| Compound | Symmetry | Functional | Remark | Energy relative to the composition-weighted average of Ba2Cu2HfS5 and Ba2Cu2HfSe5 in their C2/m forms [meV per atom] |
|---|---|---|---|---|
| monoclinic Ba2Cu2HfSSe4 | Cm, #8 | WC | doubtful: it includes the strain energy of another functional's geometry | 9.048 |
| Ba2Cu2HfSeS4 | C2/m | DFT (LDA) | doubtful: it includes the strain energy of another functional's geometry | 13.13 |